* Ge_2O≡Ge dangling bond near the Ge(001)/SiO2 interface, 0.6 Å into the Ge from interface 1, total charge 0, reaction: Ge• + HF → Ge-F + H: HISS (remark: one path at one site in one model; the released atom ends up bonded, not free; not checked against measurements) final-state energy on the reaction path, measured from the unreacted neutral dangling bond and isolated HF 0.44 eV, ΔE(∞), reactants and products each at infinite separation 0.93 eV
* substitutional Cl on the O site in amorphous Ga-Zn-O (Ga:Zn = 1:1), charge -1, as a chloride ion, with two electrons trapped near it, with Cl bonded to Ga at 2.26 Å, Ga at 2.37 Å, Zn at 2.83 Å: DFT (r2SCAN) (remark: a learned potential made the glass; in a larger cell the conduction band may take its electrons) wavenumber of the highest harmonic normal mode of the defect in a frozen host 284 cm-1, Bader effective charge of that Cl -0.61 e
* rutile modification of TiO2, (110) film clamped to the lattice of WO2, space group Imma, the ideal rutile cell's axes a ≤ b, single domain at 0 K and fixed strain: DFT (LDA) (remark: the same calculation in r2SCAN+rVV10 missed its lab check; undoped rutile TiO2 comes out much too soft) lowest eigenvalue of ε(0) 31.0, middle eigenvalue of ε_static 58.1, largest principal zero-frequency dielectric constant 83.6
* HZO (Pc), H in an interstitial position adjacent to F at the O position (H_i–F_O), polar orthorhombic phase, Hf and Zr in alternate (001) planes, charge -1, spin 1/2, on the O site with 1 Hf and 2 Zr at a mean 2.11 Å, about C1 symmetry, nucleus: O with 2 Hf at 2.04 to 2.08 Å, 1 Zr at 2.17 Å and 1 H at 2.32 Å, 3.38 Å from the atom with the most spin: hybrid DFT (HSE06) (remark: this charge is never the stable one) ¹⁷O isotropic hyperfine coupling constant -12.5 MHz, b(¹⁷O) in A∥ = a + 2b -4.87 MHz, nuclear quadrupole coupling constant of ¹⁷O 2.00 MHz, EFG asymmetry parameter η 0.08, Voronoi spin population of the atom 0.049 electrons, spin-up minus spin-down s occupation in the atom's PAW sphere 0.001 electrons